crystal, symmetry, system, functional, remark, result
ordered Hf0.5Zr0.5O2, Pc, "missing hafnium atom, net magnetization 1 μB (q = -3), 0 μB (q = -4)", HSE06, one charge is never the lowest (negative U), transition level (4-/3-) above Ev 1.72 eV; transition level (4-/3-) below Ec 3.90 eV
beta-gallium(III) oxide, C2/m, "defect pair of a missing oxygen atom and substitutional titanium on the gallium site, Ga site with 6 O neighbours at a mean 2.00 Å and O site with 3 Ga neighbours at a mean 1.87 Å, magnetic moment 1 μ_B at q = +2 and 0 μ_B at q = +1, metastable configuration at q = +2", HISS, one charge is never the lowest (negative U); the pair isn't bound at some charges; this method missed its lab check, double donor level (+/2+) above Ev 2.34 eV; double donor level (+/2+) below Ec 3.05 eV